Relaxed structures from a DFT study of these cases:
- trichloro(cyclopentadienyl)hafnium adsorbed on a full inhibitor layer of acetic acid (bound by AcOH → C2H3O2* + ½ H2; 6.7 per nm²) on bare Cu(111)
- the reaction [C2H3O2]* + HfCpCl3 → Cl* + [C2H3O2]Hf(C5H5)Cl2* (HfCpCl3 = trichloro(cyclopentadienyl)hafnium) at a full inhibitor layer of acetic acid (bound by AcOH → C2H3O2* + ½ H2; 6.7 per nm²) on bare Cu(111)
- the reaction HfCpCl3 → Hf(C5H5)Cl2* + Cl* (HfCpCl3 = trichloro(cyclopentadienyl)hafnium) at a full inhibitor layer of acetic acid (bound by AcOH → C2H3O2* + ½ H2; 6.7 per nm²) on bare Cu(111)
- trichloro(cyclopentadienyl)hafnium adsorbed on a full inhibitor layer of acetic acid (bound by AcOH → C2H3O2* + ½ H2; 6.7 per nm²), less one molecule per cell, on bare Cu(111)
- the reaction HfCpCl3 → Hf(C5H5)Cl2* + Cl* (HfCpCl3 = trichloro(cyclopentadienyl)hafnium) at a full inhibitor layer of acetic acid (bound by AcOH → C2H3O2* + ½ H2; 6.7 per nm²), less one molecule per cell, on bare Cu(111)

They can include metastable forms and reference structures, such as a clean host or a free molecule. Learned potentials proposed many of the starting structures, and made any amorphous part.

A slab (C23Cl3Cu108H32HfO18), relaxed in r2SCAN+rVV10 with the first 54 atoms held:
185
Lattice="13.0813 0 0 -6.5407 11.3288 0 0 0 30" pbc="T T F"
Cu 2.907 0 6
Cu 7.267 0 6
Cu 11.628 0 6
Cu 0.727 1.259 6
Cu 5.087 1.259 6
Cu 9.448 1.259 6
Cu -1.454 2.518 6
Cu 2.907 2.518 6
Cu 7.267 2.518 6
Cu 0.727 3.776 6
Cu 5.087 3.776 6
Cu 9.448 3.776 6
Cu -1.454 5.035 6
Cu 2.907 5.035 6
Cu 7.267 5.035 6
Cu -3.634 6.294 6
Cu 0.727 6.294 6
Cu 5.087 6.294 6
Cu -1.454 7.553 6
Cu 2.907 7.553 6
Cu 7.267 7.553 6
Cu -3.634 8.811 6
Cu 0.727 8.811 6
Cu 5.087 8.811 6
Cu -5.814 10.07 6
Cu -1.453 10.07 6
Cu 2.907 10.07 6
Cu 1.454 0 8.056
Cu 5.814 0 8.056
Cu 10.174 0 8.056
Cu -0.727 1.259 8.056
Cu 3.634 1.259 8.056
Cu 7.994 1.259 8.056
Cu 1.454 2.518 8.056
Cu 5.814 2.518 8.056
Cu 10.174 2.518 8.056
Cu -0.727 3.776 8.056
Cu 3.634 3.776 8.056
Cu 7.994 3.776 8.056
Cu -2.907 5.035 8.056
Cu 1.454 5.035 8.056
Cu 5.814 5.035 8.056
Cu -0.727 6.294 8.056
Cu 3.634 6.294 8.056
Cu 7.994 6.294 8.056
Cu -2.907 7.553 8.056
Cu 1.454 7.553 8.056
Cu 5.814 7.553 8.056
Cu -5.087 8.811 8.056
Cu -0.727 8.811 8.056
Cu 3.634 8.811 8.056
Cu -2.907 10.07 8.056
Cu 1.454 10.07 8.056
Cu 5.814 10.07 8.056
Cu 6.504 1.238 10.057
Cu 10.888 1.237 10.09
Cu 0.01 2.494 10.136
Cu 8.736 2.492 10.092
Cu 2.151 3.736 10.093
Cu 6.525 3.754 10.056
Cu 10.88 3.772 10.13
Cu -0.027 5.006 10.131
Cu 4.363 5.022 10.086
Cu 8.704 4.997 10.117
Cu -2.2 6.277 10.11
Cu 2.148 6.279 10.092
Cu 6.531 6.28 10.111
Cu -0.001 7.547 10.081
Cu 4.354 7.531 10.14
Cu 8.717 7.553 10.092
Cu -2.19 8.807 10.129
Cu 2.188 8.781 10.082
Cu 6.537 8.792 10.137
Cu -0.021 10.049 10.076
Cu 4.348 10.041 10.088
Cu -6.517 11.301 10.13
Cu -2.208 11.316 10.143
Cu 2.185 11.315 10.09
Cu 2.173 1.248 10.161
Cu 4.337 2.497 10.153
Cu -4.372 10.051 10.173
Cu 7.263 0.022 12.03
Cu 7.271 2.464 12.007
Cu 2.899 5.017 12.016
Cu 11.609 2.482 12.087
Cu 5.092 3.766 12.113
Cu 7.241 4.948 12.096
Cu 9.405 6.249 12.092
Cu 0.702 6.279 12.121
Cu -1.431 7.537 12.085
Cu 7.263 7.508 12.124
Cu 0.747 8.838 12.073
Cu 5.046 8.814 12.14
Cu 2.895 10.05 12.104
Cu 5.067 11.316 12.066
Cu 2.895 0.002 12.186
Cu 0.675 1.236 12.216
Cu 9.462 1.209 12.182
Cu 5.117 1.262 12.183
Cu 2.907 2.545 12.209
Cu 9.417 3.707 12.213
Cu 0.687 3.771 12.19
Cu -1.539 4.982 12.191
Cu 5.061 6.297 12.18
Cu 2.876 7.468 12.151
Cu -3.578 8.784 12.181
Cu 7.251 10.003 12.233
Cu -1.415 10.066 12.156
O 6.202 4.192 13.817
O 8.228 6.725 13.842
O -0.31 7.087 13.804
O 1.78 9.541 13.791
O 2.785 0.133 14.123
O 5.559 1.114 14.111
O 9.199 1.251 14.14
O 3.05 3.221 14.111
O 1.06 4.261 14.092
O 2.608 7.494 14.149
O 4.851 9.308 14.053
O -1.111 10.197 14.086
O 0.79 1.161 14.179
O 9.108 3.499 14.167
O -1.677 5.356 14.175
O 5.19 6.153 14.19
O -3.4 8.399 14.155
O 7.062 9.6 14.21
C 2.14 3.918 14.649
C 5.754 5.113 14.591
C -0.958 6.293 14.577
C -4.158 7.508 14.587
C 2.184 8.593 14.56
C 1.796 0.628 14.726
C 9 2.365 14.706
C 5.915 9.47 14.715
C -1.048 11.31 14.672
H 2.711 5.477 15.931
C 2.383 4.438 16.04
C -0.827 6.573 16.044
C 2.098 8.872 16.029
H 7.436 2.2 16.096
C 8.523 2.312 16.134
C 5.955 4.886 16.059
C 8.809 7.273 16.063
C 1.851 0.611 16.229
H -1.151 7.6 16.228
C 5.767 9.527 16.21
H 2.605 9.816 16.235
C -1.004 11.285 16.177
H 5.566 3.9 16.32
H 7.029 4.875 16.252
H 9.172 6.264 16.267
H 0.227 6.5 16.317
H 7.757 7.309 16.349
H 1.046 8.997 16.294
Cl -1.126 2.879 16.437
H 3.158 3.869 16.547
H 5.178 8.674 16.549
H 5.211 10.432 16.466
H 0.04 11.206 16.491
H 5.119 0.875 16.586
H 2.45 1.462 16.56
H 8.947 1.451 16.65
H 1.459 4.419 16.615
H 5.471 5.66 16.649
H -1.414 5.867 16.624
H -3.701 8.006 16.628
H 2.539 8.067 16.613
H -1.547 10.418 16.551
H -4.201 11.028 16.571
H 0.856 0.705 16.655
H 8.763 3.236 16.655
H 6.733 9.552 16.709
H 9.936 4.851 17.844
Hf -1.163 2.609 18.736
C 10.315 4.499 18.79
Cl 11.161 0.415 19.066
H -0.915 5.71 19.065
H 8.869 2.896 19.341
Cl 1.097 2.578 19.35
C -1.588 4.949 19.433
C 9.752 3.469 19.579
C -1.436 4.21 20.633
C 10.574 3.295 20.721
H -0.62 4.305 21.332
H 10.423 2.563 21.501

A slab (C23Cl3Cu108H32HfO18), relaxed in r2SCAN+rVV10 with the first 54 atoms held:
185
Lattice="13.0813 0 0 -6.5407 11.3288 0 0 0 30" pbc="T T F"
Cu 2.907 0 6
Cu 7.267 0 6
Cu 11.628 0 6
Cu 0.727 1.259 6
Cu 5.087 1.259 6
Cu 9.448 1.259 6
Cu -1.454 2.518 6
Cu 2.907 2.518 6
Cu 7.267 2.518 6
Cu 0.727 3.776 6
Cu 5.087 3.776 6
Cu 9.448 3.776 6
Cu -1.454 5.035 6
Cu 2.907 5.035 6
Cu 7.267 5.035 6
Cu -3.634 6.294 6
Cu 0.727 6.294 6
Cu 5.087 6.294 6
Cu -1.454 7.553 6
Cu 2.907 7.553 6
Cu 7.267 7.553 6
Cu -3.634 8.811 6
Cu 0.727 8.811 6
Cu 5.087 8.811 6
Cu -5.814 10.07 6
Cu -1.453 10.07 6
Cu 2.907 10.07 6
Cu 1.454 0 8.056
Cu 5.814 0 8.056
Cu 10.174 0 8.056
Cu -0.727 1.259 8.056
Cu 3.634 1.259 8.056
Cu 7.994 1.259 8.056
Cu 1.454 2.518 8.056
Cu 5.814 2.518 8.056
Cu 10.174 2.518 8.056
Cu -0.727 3.776 8.056
Cu 3.634 3.776 8.056
Cu 7.994 3.776 8.056
Cu -2.907 5.035 8.056
Cu 1.454 5.035 8.056
Cu 5.814 5.035 8.056
Cu -0.727 6.294 8.056
Cu 3.634 6.294 8.056
Cu 7.994 6.294 8.056
Cu -2.907 7.553 8.056
Cu 1.454 7.553 8.056
Cu 5.814 7.553 8.056
Cu -5.087 8.811 8.056
Cu -0.727 8.811 8.056
Cu 3.634 8.811 8.056
Cu -2.907 10.07 8.056
Cu 1.454 10.07 8.056
Cu 5.814 10.07 8.056
Cu 6.511 1.235 10.054
Cu 10.897 1.211 10.117
Cu 0.012 2.49 10.133
Cu 4.331 2.496 10.138
Cu 8.744 2.488 10.084
Cu 2.15 3.736 10.098
Cu 6.521 3.753 10.051
Cu 10.883 3.763 10.125
Cu -0.027 5 10.13
Cu 4.358 5.017 10.085
Cu 8.7 4.99 10.108
Cu -2.199 6.264 10.104
Cu 2.148 6.281 10.1
Cu 6.525 6.272 10.105
Cu -0.005 7.543 10.074
Cu 4.346 7.521 10.123
Cu 8.715 7.543 10.086
Cu -2.193 8.792 10.117
Cu 2.185 8.776 10.076
Cu 6.54 8.788 10.112
Cu -0.018 10.056 10.085
Cu 4.337 10.053 10.083
Cu -2.21 11.303 10.125
Cu 2.159 11.322 10.11
Cu 6.547 11.301 10.142
Cu 2.17 1.243 10.154
Cu -4.37 10.047 10.156
Cu 7.275 2.49 11.991
Cu 2.9 5.03 12.025
Cu 7.227 0.053 12.105
Cu 5.089 1.261 12.128
Cu 11.621 2.474 12.084
Cu 5.088 3.765 12.11
Cu 7.235 4.951 12.095
Cu 9.409 6.238 12.079
Cu 0.718 6.282 12.116
Cu -1.432 7.508 12.081
Cu 7.254 7.503 12.113
Cu 0.734 8.823 12.063
Cu 5.043 8.79 12.076
Cu -1.438 10.018 12.136
Cu 2.861 10.047 12.078
Cu 0.692 1.236 12.206
Cu 9.459 1.221 12.175
Cu 2.916 2.546 12.209
Cu 9.423 3.713 12.199
Cu 0.702 3.77 12.195
Cu -1.527 4.973 12.195
Cu 5.057 6.298 12.182
Cu 2.893 7.492 12.183
Cu -3.586 8.76 12.175
Cu 7.283 9.99 12.188
Cu -3.629 11.323 12.179
Cu 5.068 11.282 12.161
O 6.156 4.163 13.842
O 8.175 6.701 13.831
O -0.238 7.058 13.813
O 1.718 9.617 13.772
O 6.062 0.835 13.905
O 4.862 10.086 13.88
O 2.829 0.135 14.127
O 9.271 1.279 14.138
O 3.057 3.147 14.14
O 9.105 3.524 14.148
O 1.088 4.227 14.105
O -3.448 8.369 14.149
O -1.187 10.048 14.104
O 0.8 1.101 14.167
O -1.642 5.355 14.183
O 5.184 6.149 14.197
O 2.746 7.679 14.206
O 7.017 9.56 14.163
C 5.738 5.104 14.604
C -0.902 6.276 14.585
C -4.186 7.46 14.574
C 2.18 8.727 14.575
C 5.848 9.696 14.596
C -0.885 11.157 14.59
C 1.807 0.575 14.72
C 9.041 2.388 14.695
C 2.158 3.864 14.669
H 2.783 5.411 15.951
C 8.842 7.17 16.045
H 5.016 8.372 15.995
C 1.99 9.021 16.033
C 5.543 9.332 16.017
C 5.556 0.024 16.075
H 7.495 2.25 16.108
C 8.584 2.342 16.129
C 2.404 4.389 16.059
C 5.959 4.899 16.074
C -0.77 6.555 16.052
C 1.802 0.483 16.221
H 7.034 4.857 16.25
H 9.2 6.148 16.19
H -1.159 7.557 16.245
H 0.918 9.071 16.232
H 2.41 10.005 16.247
H 5.01 0.948 16.27
H 0.288 6.55 16.316
Cl -1.057 2.842 16.409
H 5.543 3.934 16.364
H 7.805 7.21 16.38
H 6.559 0.13 16.492
H 4.88 10.073 16.46
H -1.493 10.51 16.538
H -4.137 10.966 16.547
H 0.783 0.403 16.594
H 2.235 1.399 16.631
H 9.004 1.478 16.643
H 8.844 3.266 16.641
H 3.143 3.789 16.584
H 1.471 4.42 16.619
H -1.309 5.812 16.634
H -3.631 7.873 16.609
H 6.454 9.237 16.603
H 5.51 5.698 16.66
H 2.455 8.263 16.659
H 10.07 4.867 17.838
Hf -1.154 2.501 18.694
C 10.405 4.458 18.778
Cl 11.087 0.325 18.94
H 8.873 2.903 19.219
H -0.78 5.567 19.153
Cl 1.089 2.37 19.36
C 9.774 3.424 19.506
C -1.499 4.827 19.471
C -1.416 4.035 20.644
C 10.552 3.167 20.664
H 10.347 2.411 21.406
H -0.618 4.063 21.368

A slab (C23Cl3Cu108H32HfO18), relaxed in r2SCAN+rVV10 with the first 54 atoms held:
185
Lattice="13.0813 0 0 -6.5407 11.3288 0 0 0 30" pbc="T T F"
Cu 2.907 0 6
Cu 7.267 0 6
Cu 11.628 0 6
Cu 0.727 1.259 6
Cu 5.087 1.259 6
Cu 9.448 1.259 6
Cu -1.454 2.518 6
Cu 2.907 2.518 6
Cu 7.267 2.518 6
Cu 0.727 3.776 6
Cu 5.087 3.776 6
Cu 9.448 3.776 6
Cu -1.454 5.035 6
Cu 2.907 5.035 6
Cu 7.267 5.035 6
Cu -3.634 6.294 6
Cu 0.727 6.294 6
Cu 5.087 6.294 6
Cu -1.454 7.553 6
Cu 2.907 7.553 6
Cu 7.267 7.553 6
Cu -3.634 8.811 6
Cu 0.727 8.811 6
Cu 5.087 8.811 6
Cu -5.814 10.07 6
Cu -1.453 10.07 6
Cu 2.907 10.07 6
Cu 1.454 0 8.056
Cu 5.814 0 8.056
Cu 10.174 0 8.056
Cu -0.727 1.259 8.056
Cu 3.634 1.259 8.056
Cu 7.994 1.259 8.056
Cu 1.454 2.518 8.056
Cu 5.814 2.518 8.056
Cu 10.174 2.518 8.056
Cu -0.727 3.776 8.056
Cu 3.634 3.776 8.056
Cu 7.994 3.776 8.056
Cu -2.907 5.035 8.056
Cu 1.454 5.035 8.056
Cu 5.814 5.035 8.056
Cu -0.727 6.294 8.056
Cu 3.634 6.294 8.056
Cu 7.994 6.294 8.056
Cu -2.907 7.553 8.056
Cu 1.454 7.553 8.056
Cu 5.814 7.553 8.056
Cu -5.087 8.811 8.056
Cu -0.727 8.811 8.056
Cu 3.634 8.811 8.056
Cu -2.907 10.07 8.056
Cu 1.454 10.07 8.056
Cu 5.814 10.07 8.056
Cu 2.166 1.238 10.113
Cu 6.548 1.236 10.09
Cu 10.915 1.241 10.117
Cu -0.005 2.487 10.111
Cu 4.349 2.507 10.088
Cu 8.715 2.516 10.074
Cu 2.139 3.75 10.077
Cu 6.526 3.777 10.131
Cu 10.88 3.766 10.103
Cu -0.017 5.033 10.107
Cu 4.369 5.009 10.124
Cu -2.195 6.281 10.131
Cu 2.166 6.261 10.076
Cu 6.541 6.296 10.144
Cu -0.018 7.542 10.134
Cu 4.347 7.508 10.081
Cu 8.722 7.54 10.148
Cu 2.16 8.786 10.084
Cu 6.532 8.787 10.073
Cu -0.006 10.047 10.148
Cu -4.345 10.061 10.111
Cu 4.354 10.066 10.066
Cu -2.192 11.296 10.108
Cu 2.15 11.297 10.1
Cu 6.519 11.317 10.113
Cu 8.705 5.034 10.15
Cu -2.182 8.794 10.164
Cu 9.458 1.226 12.046
Cu 5.067 8.773 12.017
Cu 7.236 10.062 12.045
Cu 5.11 1.251 12.051
Cu 2.885 2.504 12.081
Cu 7.278 2.502 12.097
Cu 11.588 2.465 12.147
Cu 0.678 3.735 12.121
Cu 9.438 3.743 12.14
Cu -1.478 5.02 12.133
Cu 2.886 4.985 12.064
Cu 0.738 6.25 12.132
Cu 2.877 7.47 12.065
Cu 2.883 10.067 12.07
Cu 2.914 0.029 12.173
Cu 7.298 0.042 12.203
Cu 0.69 1.198 12.178
Cu 5.103 3.69 12.207
Cu 7.223 5.038 12.177
Cu 5.035 6.255 12.175
Cu 9.429 6.27 12.191
Cu -1.449 7.521 12.181
Cu 7.242 7.588 12.169
Cu -3.638 8.843 12.177
Cu 0.747 8.801 12.17
Cu -1.43 10.087 12.18
Cu 5.055 11.302 12.221
O 3.799 9.036 13.65
O 2.583 3.685 13.765
O 8.767 3.053 14.001
Cl -0.846 3.757 14.027
O 1.471 6.451 13.981
O 7.062 8.394 14.031
O 3.037 0.687 14.07
O 7.052 5.247 14.115
O -3.475 6.267 14.148
O -1.456 7.244 14.125
O 1.023 8.639 14.133
O -3.897 9.102 14.125
O -1.281 10.277 14.108
O 7.166 0.135 14.189
O 0.831 1.06 14.168
O 5.104 6.358 14.165
O 4.964 10.839 14.24
O 4.747 3.505 14.252
C 4.367 9.784 14.531
C 3.572 3.788 14.575
C 1.245 7.516 14.641
C -5.016 8.878 14.642
C 1.98 0.991 14.687
C 6.13 5.864 14.711
C -2.484 6.804 14.711
C -0.34 10.834 14.719
C 8.614 3.263 15.203
H 6.507 3.055 15.35
H 9.716 0.917 15.657
H 12.354 1.193 15.816
H 7.449 1.711 15.949
C 7.399 2.802 15.924
O 9.564 3.813 15.931
C 3.272 4.348 15.932
H 3.592 5.391 15.898
H 4.389 8.228 15.942
C 4.225 9.304 15.941
H 2.207 4.321 16.14
C 1.264 7.389 16.136
C -5.216 9.242 16.088
H 7.067 9.985 16.139
C 2.086 1.305 16.158
C 6.284 5.977 16.206
C -2.527 6.976 16.205
C -0.398 10.782 16.225
H 3.192 9.482 16.25
H 1.542 2.225 16.372
H 0.607 6.571 16.424
H -2.544 8.048 16.408
H 3.128 1.394 16.46
H 7.342 6.017 16.461
H 2.268 7.123 16.468
H -4.301 9.644 16.514
H -0.925 9.884 16.543
H 5.583 0.323 16.582
C 10.272 1.03 16.577
H -3.409 6.506 16.635
H 5.759 6.844 16.599
H 0.952 8.313 16.615
H 4.895 9.815 16.625
H 1.618 0.507 16.733
C 11.679 1.167 16.664
H 3.843 3.835 16.705
H 5.863 5.084 16.67
H -1.623 6.573 16.659
H 7.54 8.37 16.654
H 0.603 10.81 16.654
H 7.354 3.204 16.935
Hf 10.728 3.292 17.431
Cl -0.28 4.401 17.613
C 9.74 1.08 17.886
C 12.016 1.275 18.038
H 8.694 1.043 18.156
H -0.072 1.424 18.434
C 10.822 1.231 18.793
Cl 9.488 4.25 19.187
H 10.738 1.328 19.864

A slab (C23Cl3Cu108H32HfO18), relaxed in r2SCAN+rVV10 with the first 54 atoms held:
185
Lattice="13.0813 0 0 -6.5407 11.3288 0 0 0 30" pbc="T T F"
Cu 2.907 0 6
Cu 7.267 0 6
Cu 11.628 0 6
Cu 0.727 1.259 6
Cu 5.087 1.259 6
Cu 9.448 1.259 6
Cu -1.454 2.518 6
Cu 2.907 2.518 6
Cu 7.267 2.518 6
Cu 0.727 3.776 6
Cu 5.087 3.776 6
Cu 9.448 3.776 6
Cu -1.454 5.035 6
Cu 2.907 5.035 6
Cu 7.267 5.035 6
Cu -3.634 6.294 6
Cu 0.727 6.294 6
Cu 5.087 6.294 6
Cu -1.454 7.553 6
Cu 2.907 7.553 6
Cu 7.267 7.553 6
Cu -3.634 8.811 6
Cu 0.727 8.811 6
Cu 5.087 8.811 6
Cu -5.814 10.07 6
Cu -1.453 10.07 6
Cu 2.907 10.07 6
Cu 1.454 0 8.056
Cu 5.814 0 8.056
Cu 10.174 0 8.056
Cu -0.727 1.259 8.056
Cu 3.634 1.259 8.056
Cu 7.994 1.259 8.056
Cu 1.454 2.518 8.056
Cu 5.814 2.518 8.056
Cu 10.174 2.518 8.056
Cu -0.727 3.776 8.056
Cu 3.634 3.776 8.056
Cu 7.994 3.776 8.056
Cu -2.907 5.035 8.056
Cu 1.454 5.035 8.056
Cu 5.814 5.035 8.056
Cu -0.727 6.294 8.056
Cu 3.634 6.294 8.056
Cu 7.994 6.294 8.056
Cu -2.907 7.553 8.056
Cu 1.454 7.553 8.056
Cu 5.814 7.553 8.056
Cu -5.087 8.811 8.056
Cu -0.727 8.811 8.056
Cu 3.634 8.811 8.056
Cu -2.907 10.07 8.056
Cu 1.454 10.07 8.056
Cu 5.814 10.07 8.056
Cu 10.888 1.228 10.132
Cu 6.514 1.256 10.085
Cu 0.01 2.479 10.111
Cu 8.717 2.491 10.079
Cu 2.181 3.76 10.123
Cu 6.5 3.757 10.073
Cu 10.885 3.751 10.095
Cu 0.006 5.038 10.111
Cu 4.334 5.014 10.144
Cu 8.727 5.011 10.089
Cu -2.198 6.285 10.122
Cu 6.522 6.284 10.055
Cu -4.345 7.529 10.098
Cu -0.018 7.535 10.135
Cu 4.343 7.523 10.111
Cu 2.173 8.765 10.075
Cu 6.554 8.794 10.051
Cu -0.015 10.039 10.088
Cu -4.358 10.056 10.122
Cu 4.351 10.057 10.082
Cu -2.188 11.317 10.135
Cu 2.166 11.321 10.07
Cu 6.528 11.32 10.118
Cu 2.177 1.252 10.154
Cu 4.337 2.505 10.188
Cu 2.165 6.281 10.173
Cu -2.19 8.8 10.16
Cu 7.247 0.012 12.041
Cu 7.263 5.027 12.008
Cu 7.281 7.499 12.043
Cu 5.102 8.786 12.03
Cu 2.887 10.056 12.027
Cu 7.257 2.533 12.055
Cu 11.615 2.507 12.119
Cu 9.453 3.713 12.142
Cu 0.677 3.75 12.103
Cu -1.475 4.965 12.105
Cu 5.116 6.28 12.131
Cu 0.753 8.767 12.102
Cu 7.252 10.046 12.085
Cu -3.629 11.295 12.146
Cu 0.675 1.231 12.208
Cu 9.429 1.219 12.156
Cu 5.111 1.259 12.181
Cu 2.868 2.522 12.232
Cu 5.102 3.784 12.217
Cu 2.869 5.027 12.189
Cu 9.421 6.196 12.189
Cu 0.686 6.252 12.228
Cu -1.488 7.477 12.172
Cu 2.969 7.535 12.206
Cu -3.663 8.755 12.178
Cu -1.419 10.023 12.165
Cu 5.015 11.324 12.187
O 6.255 9.185 13.686
O 1.708 9.641 13.731
O 8.11 3.123 13.849
O 5.793 6.285 13.99
O 0.77 0.739 14.127
O 5.487 1.117 14.108
O 8.984 1.092 14.132
O 2.847 4.996 14.145
O 9.061 6.255 14.149
O 0.712 6.826 14.128
O -1.426 7.472 14.135
O -4.087 8.499 14.079
O -1.109 10.204 14.09
O -3.689 11.258 14.093
O 2.84 2.757 14.195
O 5.52 4.066 14.154
O 3.254 8.092 14.174
O 4.842 10.835 14.181
C 2.51 9.027 14.534
C 5.589 9.897 14.527
C 8.36 2.087 14.566
C 5.822 5.19 14.632
C 1.821 0.316 14.692
C 2.929 3.892 14.743
C -0.309 7.306 14.691
C -4.05 7.399 14.691
C -1.14 11.319 14.674
H 11.411 1.651 14.867
H 9.742 3.832 15.047
C -1.413 2.664 15.142
C 10.794 3.773 15.261
H 0.761 2.503 15.538
C -0.123 3.111 15.525
C -1.543 4.882 15.706
H 6.793 2.242 15.943
C -0.2 4.481 15.866
H -1.969 5.851 15.874
C 2.549 9.561 15.933
H 3.149 10.473 15.902
C 7.874 2.111 15.98
H 7.404 5.24 16.004
C 5.757 9.494 15.955
C 6.313 5.258 16.05
C -0.186 7.743 16.126
H 5.318 8.499 16.059
H -0.287 8.827 16.127
C 1.843 0.281 16.197
C 3.161 3.913 16.231
H 0.622 5.096 16.192
C -4.061 7.478 16.195
H 6.822 9.404 16.16
C -1.262 11.297 16.175
H 1.552 9.846 16.251
H 4.906 0.921 16.545
H 2.499 1.082 16.544
H 8.146 1.2 16.504
H 8.286 2.972 16.508
H 4.015 3.272 16.451
H 6.008 6.191 16.519
H 8.023 7.766 16.528
H -3.365 8.254 16.512
H -1.927 10.489 16.471
H -4.274 10.667 16.54
H 0.85 0.425 16.62
H 5.979 4.407 16.635
H 3.353 4.927 16.579
H 0.771 7.455 16.554
H 2.989 8.849 16.625
H 5.294 10.195 16.641
H -0.282 11.117 16.622
H 9.268 6.529 16.663
H -1 7.353 16.734
H 2.301 3.51 16.768
Hf -1.511 3.249 17.545
Cl 10.884 1.033 17.904
Cl 9.863 4.523 18.535
Cl 0.344 3.504 18.95

A slab (C23Cl3Cu108H32HfO18), relaxed in r2SCAN+rVV10 with the first 54 atoms held:
185
Lattice="13.0813 0 0 -6.5407 11.3288 0 0 0 30" pbc="T T F"
Cu 2.907 0 6
Cu 7.267 0 6
Cu 11.628 0 6
Cu 0.727 1.259 6
Cu 5.087 1.259 6
Cu 9.448 1.259 6
Cu -1.454 2.518 6
Cu 2.907 2.518 6
Cu 7.267 2.518 6
Cu 0.727 3.776 6
Cu 5.087 3.776 6
Cu 9.448 3.776 6
Cu -1.454 5.035 6
Cu 2.907 5.035 6
Cu 7.267 5.035 6
Cu -3.634 6.294 6
Cu 0.727 6.294 6
Cu 5.087 6.294 6
Cu -1.454 7.553 6
Cu 2.907 7.553 6
Cu 7.267 7.553 6
Cu -3.634 8.811 6
Cu 0.727 8.811 6
Cu 5.087 8.811 6
Cu -5.814 10.07 6
Cu -1.453 10.07 6
Cu 2.907 10.07 6
Cu 1.454 0 8.056
Cu 5.814 0 8.056
Cu 10.174 0 8.056
Cu -0.727 1.259 8.056
Cu 3.634 1.259 8.056
Cu 7.994 1.259 8.056
Cu 1.454 2.518 8.056
Cu 5.814 2.518 8.056
Cu 10.174 2.518 8.056
Cu -0.727 3.776 8.056
Cu 3.634 3.776 8.056
Cu 7.994 3.776 8.056
Cu -2.907 5.035 8.056
Cu 1.454 5.035 8.056
Cu 5.814 5.035 8.056
Cu -0.727 6.294 8.056
Cu 3.634 6.294 8.056
Cu 7.994 6.294 8.056
Cu -2.907 7.553 8.056
Cu 1.454 7.553 8.056
Cu 5.814 7.553 8.056
Cu -5.087 8.811 8.056
Cu -0.727 8.811 8.056
Cu 3.634 8.811 8.056
Cu -2.907 10.07 8.056
Cu 1.454 10.07 8.056
Cu 5.814 10.07 8.056
Cu 2.162 1.224 10.09
Cu 6.536 1.244 10.08
Cu 10.903 1.223 10.093
Cu -0.008 2.481 10.098
Cu 4.373 2.492 10.1
Cu 8.715 2.499 10.065
Cu 2.179 3.762 10.068
Cu 6.525 3.779 10.068
Cu 10.894 3.759 10.066
Cu -0.004 5.028 10.088
Cu 4.349 5.033 10.129
Cu 8.703 5.026 10.101
Cu -2.2 6.283 10.07
Cu 6.514 6.295 10.123
Cu -0.003 7.508 10.111
Cu 8.689 7.552 10.122
Cu -2.195 8.789 10.11
Cu 2.193 8.79 10.092
Cu -0.008 10.06 10.078
Cu 4.349 10.05 10.147
Cu -2.198 11.301 10.131
Cu 2.168 11.304 10.121
Cu 2.182 6.283 10.156
Cu 4.35 7.556 10.177
Cu 6.528 8.803 10.192
Cu -4.372 10.069 10.15
Cu 6.541 11.3 10.164
Cu 2.927 2.497 12.044
Cu 7.292 2.512 12.048
Cu 0.694 8.77 12.039
Cu 7.237 0.024 12.134
Cu 5.109 1.243 12.141
Cu 9.42 1.248 12.095
Cu -1.454 2.524 12.097
Cu 5.067 3.732 12.122
Cu 0.706 3.755 12.058
Cu 9.434 3.785 12.079
Cu -1.46 4.981 12.069
Cu 7.275 5.018 12.116
Cu 9.429 6.256 12.101
Cu -1.434 7.513 12.113
Cu -3.633 8.792 12.123
Cu -1.439 10.002 12.122
Cu 2.922 0.036 12.198
Cu 11.609 0.015 12.15
Cu 0.72 1.293 12.17
Cu 2.888 4.951 12.151
Cu 0.701 6.226 12.215
Cu 5.034 6.266 12.167
Cu 2.848 7.548 12.213
Cu 7.248 7.49 12.209
Cu 5.057 8.833 12.241
Cu 2.825 10.078 12.156
Cu -5.786 10.068 12.25
O 6.533 3.724 13.652
O -2.199 6.325 13.676
O 6.145 0.745 13.937
Cl 10.055 2.643 14.011
O 2.187 10.024 14.045
O 11.584 0.022 14.088
O 3.04 0.823 14.092
O 0.985 1.728 14.092
O 2.702 4.658 14.088
O 5.095 6.251 14.112
O 7.165 7.107 14.148
O 2.448 7.799 14.147
O -3.637 8.75 14.054
O -1.121 9.97 14.077
O 0.694 5.652 14.166
O 4.983 9.115 14.198
O -5.459 10.036 14.223
C -0.801 11.063 14.608
C 2.043 1.362 14.67
C 1.752 5.213 14.707
C 6.097 6.725 14.713
C 2.203 8.918 14.669
C -4.528 9.348 14.718
C 5.004 10.26 14.723
C 6.696 3.715 14.932
C -2.379 6.311 14.942
H -1.567 8.241 15.265
H 5.095 2.456 15.408
O 7.801 3.999 15.43
H 4.737 4.166 15.54
H -0.625 4.296 15.53
O -3.151 5.474 15.47
H 11.919 1.71 15.792
C 5.496 3.408 15.756
H -0.586 6.88 15.804
C -1.606 7.275 15.767
C 1.874 8.95 16.136
C -0.955 11.193 16.089
C 2.144 1.58 16.154
C 1.93 5.344 16.195
C 6.043 6.808 16.209
C -4.425 9.222 16.213
C 4.945 10.372 16.22
H 4.603 0.308 16.263
H 0.88 8.518 16.27
H 3.034 2.172 16.375
C -1.01 3.829 16.425
H 2.88 5.852 16.362
H 6.341 0.522 16.509
H 1.257 2.078 16.536
H 6.347 7.805 16.521
H -4.42 8.163 16.476
H -3.473 9.644 16.539
H 1.876 9.969 16.516
H 4.088 10.995 16.488
H 2.26 0.615 16.649
C -1.296 2.452 16.566
Hf 9.593 3.701 16.579
H 6.752 6.103 16.648
H 5.04 6.596 16.572
H -0.931 10.214 16.564
H 5.843 10.884 16.571
H 1.991 4.355 16.65
H 1.123 5.901 16.66
H 2.577 8.328 16.689
H 4.863 9.398 16.694
H -5.246 9.724 16.718
H 5.744 3.372 16.815
H -2.019 7.356 16.769
Cl 8.484 1.553 16.945
C -1.357 4.473 17.636
H -1.291 5.528 17.85
C 11.276 2.248 17.868
H 10.93 1.312 18.273
Cl 8.452 4.92 18.309
C -1.852 3.491 18.525
H 10.843 3.674 19.514
